Compound; System; Functional; Remark; Minimum segregation energy over all sites, relative to a substitutional site in bulk RuAl (negative if bound) [eV]
substitutional Co on the Ru site at the Σ3 (111)[11̄0] symmetric tilt grain boundary of CsCl-type RuAl; 0.62 nm² per solute atom; RPBE; not checked against measurements; -0.09